Within r2SCAN, MgCaH (P4/nmm, tetragonal) is found to have a mean atomic volume of 20.9 Å³/atom.
ordered Mg0.5Zn0.5 (P213, cubic) was studied in r2SCAN, where its mean atomic volume equals 18.1 Å³/atom.